DFT results

formula	space group	method	result
UTiBr6	C2/m	hybrid DFT (HSE06)	largest sphere-integrated U moment magnitude 2.09 μB; largest sphere-integrated Ti moment magnitude 1.46 μB
Ba9Mg4N	I4/m	DFT (r2SCAN)	plasma energy 1.18 eV; Fermi velocity vF (rms) 1.84 ×10⁵ m/s; ρ0λ product 68.7 ×10⁻¹⁶ Ω m²; lowest free-carrier plasma energy 0.89 eV; largest principal plasma frequency 1.62 eV; figure of merit ρλ along the optimal transport axis 38.9 ×10⁻¹⁶ Ω m²
BiSnSe	R3m	r2SCAN+rVV10	ε2 at 0.5 eV excluding the intraband (Drude) term 0.97; ε2 at 0.75 eV excluding the intraband (Drude) term 10; ε2 at 1 eV excluding the intraband (Drude) term 20; ε2 at 1.25 eV excluding the intraband (Drude) term 14; ε2 at 1.5 eV excluding the intraband (Drude) term 17; ε2 at 2 eV excluding the intraband (Drude) term 21
RbPt4O8	R-3m	DFT (r2SCAN)	plasma energy 0.49 eV; Fermi velocity vF (rms) 0.54 ×10⁵ m/s; ρ0λ product 125 ×10⁻¹⁶ Ω m²; lowest free-carrier plasma energy 0.16 eV; largest principal plasma frequency 0.59 eV; figure of merit ρλ along the optimal transport axis 89.6 ×10⁻¹⁶ Ω m²
AcSeCl	Pnma	r2SCAN+rVV10	Cl quadrupolar coupling magnitude 7.46 MHz; highest-frequency Cl NQR line 3.74 MHz
Sm3Re2O9	P-1	DFT (r2SCAN)	B/G 2.30; longitudinal acoustic velocity 5.19 km s⁻¹; shear wave velocity 2.73 km s⁻¹; Debye velocity 3.05 km s⁻¹; θ_Debye 386 K; amorphous limit of the lattice thermal conductivity 1.1 W/mK
AgSeH	Aem2	r2SCAN+rVV10	volume per atom 20 Å³/atom
Sc3Te2S2	C2/m	DFT (r2SCAN)	Re(ε) at 633 nm 8.7; imaginary relative permittivity (2nk) at 633 nm 6.3
AcSiS3	P2_1/c	r2SCAN+rVV10	energy above the ground-state hull 0.0 meV per atom; atomisation energy per atom 5.30 eV/atom; density 4.77 g/cm³; formation energy with SOC -1.717 eV/atom
CeCl3F	C2/m	r2SCAN+rVV10	mean atoms-in-molecules (AIM) charge on Ce 2.33 e; mean atoms-in-molecules (AIM) charge on Cl -0.54 e; mean atoms-in-molecules (AIM) charge on F -0.70 e
Sr2GaGeTe5	Cmc2_1	r2SCAN+rVV10	plasma energy 1.98 eV; Fermi velocity vF (rms) 3.56 ×10⁵ m/s; ρ0λ product 50.5 ×10⁻¹⁶ Ω m²; lowest free-carrier plasma energy 0.46 eV; largest principal plasma frequency 2.58 eV; figure of merit ρλ along the optimal transport axis 31.7 ×10⁻¹⁶ Ω m²
BaAgGe2	Cmcm	DFT (r2SCAN)	absorption cross section per particle volume (C_abs/V) for a small sphere immersed in water, 400 to 700 nm 21 μm²/μm³; absorption cross section per particle volume (C_abs/V) for a small sphere immersed in water, 700 to 1350 nm 8.4 μm²/μm³
bixbyite-type uranium sesquinitride	-	DFT (r2SCAN)	shortest U–N bond length 2.26 angstrom
SmPdP	P6_3/mmc	DFT (r2SCAN)	Sm 5d partial density of states at the Fermi level per eV per Sm atom 0.59; Pd 4d partial density of states at the Fermi level per eV per Pd atom 0.086; P 3p partial density of states at the Fermi level per eV per P atom 0.11
Ru3Pt	P-6m2	DFT (r2SCAN)	ε2 at 3 eV excluding the intraband (Drude) term 27; ε2 at 5 eV excluding the intraband (Drude) term 8.1
KSr2LaSe4	P2/m	r2SCAN+rVV10	electron effective mass mn* (density of states) 0.74 mₑ; effective density of states in the conduction band at 300 K 1.6e+19 cm⁻³; energy separation to the next conduction band 1.22 eV; effective hole mass 1.1 mₑ; hole DOS effective mass 1.6 mₑ; 300 K effective density of valence-band states NV 5.3e+19 cm⁻³